Task: estimate the DFT (r2SCAN) result for Co$_{3}$WN$_{5}$ (P3m1, no. 156).
Answer: density 8.23 g/cm³, E$_{compound}$ − E$_{competing}$ phases 151 meV atom⁻¹, energy of cohesion 5.13 eV/atom and total DOS at the Fermi energy 0.37 per eV per atom

Q: What does DFT (r2SCAN) give for FePd$_{2}$ZnAs (P4/nmm, no. 129)?
A: The density is 8.90 g/cm³, the E$_{compound}$ − E$_{competing}$ phases is 89 meV atom⁻¹, the energy of cohesion is 3.74 eV/atom and the total DOS at the Fermi energy is 0.28 per eV per atom.